When one Ar atom in FSG (SiOF) with 7 at.% F (modeled as Si36F8O68) (at one cell's bottleneck, in a ring of 8 Si and 8 O atoms, centred 1.76 Å from the nearest atom of the undisturbed glass, closest contact Ar to F 2.62 Å, at the transition state) is calculated with r2SCAN+rVV10 (remark: the glass is a bond-switching model), the harmonic wavenumber of the guest with the glass held still (highest mode) is 200 cm-1 and the harmonic wavenumber of the guest with the glass held still (2nd highest mode) is 150 cm-1.
When one Ne atom in normal-density SiO2 continuous random network generated by bond switching (at one cell's lowest site, centred 3.04 Å from the nearest atom of the undisturbed glass, closest contact Ne to O 3.05 Å, at rest) is calculated with r2SCAN+rVV10 (remark: the glass is a bond-switching model), the harmonic wavenumber of the guest with the glass held still (highest mode) is 70 cm-1 and the harmonic wavenumber of the guest with the glass held still (2nd highest mode) is 40 cm-1.
When one Cl2 molecule in H-free a-SiO_xC_y with 9 at.% C (cell composition Si42C10O64) (at one cell's bottleneck, in a ring of 9 Si and 9 O atoms, centred 2.43 Å from the nearest atom of the undisturbed glass, closest contact Cl to O 2.63 Å, at the transition state) is calculated with r2SCAN+rVV10 (remark: the glass is a bond-switching model; for the intact gas, which may also react with the glass), the harmonic wavenumber of the guest with the glass held still (highest mode) is 560 cm-1, the harmonic wavenumber of the guest with the glass held still (2nd highest mode) is 220 cm-1, the harmonic wavenumber of the guest with the glass held still (3rd highest mode) is 160 cm-1, the harmonic wavenumber of the guest with the glass held still (4th highest mode) is 140 cm-1 and the harmonic wavenumber of the guest with the glass held still (5th highest mode) is 100 cm-1.
When one CH4 molecule in a-SiN:H with 20 at.% H (Si44N62H26 model) (at one cell's bottleneck, in a ring of 9 Si and 9 N atoms, centred 1.72 Å from the nearest atom of the undisturbed glass, closest contact H to H 1.74 Å, at the transition state) is calculated with r2SCAN+rVV10 (remark: the glass is a bond-switching model), the harmonic wavenumber of the guest with the glass held still (13th highest mode) is 380 cm-1 and the harmonic wavenumber of the guest with the glass held still (14th highest mode) is 270 cm-1.
When one NH3 molecule in organosilicate glass (SiCOH) with CH3/Si = 1 (Si22C22O33H66 model) (at one cell's bottleneck, centred 1.5 Å from the nearest atom of the undisturbed glass, closest contact H to H 2.00 Å, at the transition state) is calculated with r2SCAN+rVV10 (remark: the glass is a bond-switching model; one of the path's saddles is unconfirmed, so the barrier may be too low), the harmonic wavenumber of the guest with the glass held still (7th highest mode) is 300 cm-1, the harmonic wavenumber of the guest with the glass held still (8th highest mode) is 270 cm-1, the harmonic wavenumber of the guest with the glass held still (9th highest mode) is 230 cm-1, the harmonic wavenumber of the guest with the glass held still (10th highest mode) is 150 cm-1 and the harmonic wavenumber of the guest with the glass held still (11th highest mode) is 140 cm-1.
When one NH3 molecule in low-k organosilicate glass (SiCOH) with a 1:3 CH3:Si ratio (Si30C10O55H30 supercell) (at one cell's bottleneck, centred 2.13 Å from the nearest atom of the undisturbed glass, closest contact H to O 1.85 Å, at the transition state) is calculated with r2SCAN+rVV10 (remark: the glass is a bond-switching model; what the saddle joins is unconfirmed; a lower path may be missing; the top is approximate, as no saddle converged), the harmonic wavenumber of the guest with the glass held still (highest mode) is 3600 cm-1, the harmonic wavenumber of the guest with the glass held still (2nd highest mode) is 3580 cm-1, the harmonic wavenumber of the guest with the glass held still (3rd highest mode) is 3460 cm-1, the harmonic wavenumber of the guest with the glass held still (4th highest mode) is 1690 cm-1, the harmonic wavenumber of the guest with the glass held still (5th highest mode) is 1630 cm-1 and the harmonic wavenumber of the guest with the glass held still (6th highest mode) is 1050 cm-1.
We ran r2SCAN+rVV10 on one H2 molecule in a-SiC:H with 42 at.% H (modeled as Si40C44H60) (at one cell's bottleneck, in a ring of 9 Si and 9 C atoms, centred 1.65 Å from the nearest atom of the undisturbed glass, closest contact H to H 1.85 Å, at the transition state) (remark: the glass is a bond-switching model) and found that its harmonic wavenumber of the guest with the glass held still (highest mode) is 4420 cm-1, its harmonic wavenumber of the guest with the glass held still (2nd highest mode) is 860 cm-1, its harmonic wavenumber of the guest with the glass held still (3rd highest mode) is 460 cm-1, its harmonic wavenumber of the guest with the glass held still (4th highest mode) is 400 cm-1 and its harmonic wavenumber of the guest with the glass held still (5th highest mode) is 340 cm-1.
We ran r2SCAN+rVV10 on one CO2 molecule in porous organosilicate glass (SiCOH) with a CH3:Si ratio of 2:3 (Si27C18O45H54 model) (at one cell's lowest site, centred 2.99 Å from the nearest atom of the undisturbed glass, closest contact O to H 2.53 Å, at rest) (remark: the glass is a bond-switching model) and found that its harmonic wavenumber of the guest with the glass held still (7th highest mode) is 60 cm-1, its harmonic wavenumber of the guest with the glass held still (8th highest mode) is 60 cm-1 and its harmonic wavenumber of the guest with the glass held still (9th highest mode) is 40 cm-1.
We ran r2SCAN+rVV10 on one He atom in amorphous SiO2 network averaging 1/6 OH group per Si atom (model stoichiometry Si36O75H6) (at one cell's lowest site, centred 3.04 Å from the nearest atom of the undisturbed glass, closest contact He to O 3.05 Å, at rest) (remark: the glass is a bond-switching model) and found that its harmonic wavenumber of the guest with the glass held still (highest mode) is 110 cm-1.
We ran r2SCAN+rVV10 on one Ar atom in glassy phosphosilicate network of composition Si32P4O74 with 0.125 P atoms per Si (at one cell's bottleneck, in a ring of 9 Si, 1 P and 10 O atoms, centred 2.23 Å from the nearest atom of the undisturbed glass, closest contact Ar to O 2.70 Å, at the transition state) (remark: the glass is a bond-switching model) and found that its harmonic wavenumber of the guest with the glass held still (highest mode) is 240 cm-1 and its harmonic wavenumber of the guest with the glass held still (2nd highest mode) is 140 cm-1.
We ran r2SCAN+rVV10 on one H2O molecule in amorphous Si4O5N2 (at one cell's bottleneck, in a ring of 9 Si, 2 N and 7 O atoms, centred 2.12 Å from the nearest atom of the undisturbed glass, closest contact O to Si 2.03 Å, at the transition state) (remark: a learned potential made the glass; for the intact gas, which may also react with the glass; a lower path may be missing; the top is approximate, as no saddle converged) and found that its harmonic wavenumber of the guest with the glass held still (7th highest mode) is 340 cm-1 and its harmonic wavenumber of the guest with the glass held still (8th highest mode) is 250 cm-1.
We ran r2SCAN+rVV10 on one HCl molecule in amorphous SiOCN with 11 at.% H (Si40O40N18C10H14 model) (at one cell's lowest site, centred 2.79 Å from the nearest atom of the undisturbed glass, closest contact H to O 1.88 Å, at rest) (remark: the glass is a bond-switching model; for the intact gas, which may also react with the glass) and found that its harmonic wavenumber of the guest with the glass held still (highest mode) is 2620 cm-1, its harmonic wavenumber of the guest with the glass held still (2nd highest mode) is 500 cm-1, its harmonic wavenumber of the guest with the glass held still (3rd highest mode) is 380 cm-1, its harmonic wavenumber of the guest with the glass held still (4th highest mode) is 100 cm-1, its harmonic wavenumber of the guest with the glass held still (5th highest mode) is 70 cm-1 and its harmonic wavenumber of the guest with the glass held still (6th highest mode) is 50 cm-1.